Simulation summary

Co3Al2 in R-3m, no. 166, -1.6% uniaxial deformation along [0001] by MACE-MPA-0 (machine-learned potential) -> energy relative to the unstrained cell 2.668 meV/atom, uniaxial stress, positive in tension -4.196 GPa
La3YSc2O6 in C2/m, no. 12, -0.5% uniaxial deformation along [001] by optPBE-vdW -> computed band gap 0.0 eV
Al5SiS4 in I4/m, no. 87, at 8 gigapascals by PBEsol -> volume 15 Å³ per atom
Nb4TiC3 in P63/mmc, no. 194, at 4 gigapascals by r2SCAN -> volume 13 Å³ per atom
TiMnIrNi in P42/mmc, no. 131, same cell size and shape as TiMnIrRu by HSE03 -> density of states within about 0.2 eV of the Fermi level 0.366 states/eV per atom, spin polarisation near the Fermi level 93.33 %, largest spin moment on one atom 4.227 μB
Rb2SrZn2S4 in C2/m, no. 12 by PBEsol -> formation energy -1.3 eV per atom
Ba2PbBi2 in Cmc21 by r2SCAN -> formation energy -0.9 eV per atom
H8NC3Cl in P21/c, no. 14, -1.2% uniaxial deformation along [010] by r2SCAN+D3(BJ)-ATM -> lowest optical phonon at the zone centre (negative if imaginary) 31.61 cm⁻¹, mean electronic relative permittivity 2.498, long-wavelength refractive index (mean over directions) 1.580
Sn2Zr2S7Se in P3m1, no. 156 by HSE03 -> computed smallest direct gap 1.694 eV, median energy of the optical transitions 5.482 eV
Pt3Cu2 in R-3m, no. 166 by r2SCAN -> computed band gap 0.0 eV
Cu2CdSnSeTe3 in Ama2, no. 40 by PBEsol -> energy relative to the Cm order 5.960 meV/atom
Ga5Sb3N7As in P3m1, no. 156 by TASK -> density of states within about 0.4 eV of the Fermi level 0.294 states/eV per atom
FeV2S6 in C2/m, no. 12, -1% uniaxial deformation along [010] by rev-vdW-DF2 -> density of states within about 0.2 eV of the Fermi level 0.422 states/eV per atom, energy relative to the unstrained cell 0.875 meV/atom, uniaxial stress, positive in tension -1.582 GPa
Ge2S3H2 in R-3, no. 148, biaxially strained by -0.75% in the (0001) plane by MN12-SX -> computed smallest direct gap 3.291 eV
cesium tetrabromomanganate(II) (Cs2MnBr4) in I4/mmm, no. 139 by LDA (remark: not the ground state; doubtful: it includes the strain energy of another functional's geometry) -> formation energy -1.5 eV per atom
KNbS3 in Pm-3m, no. 221 by PBEsol -> density of states within about 0.2 eV of the Fermi level 0.417 states/eV per atom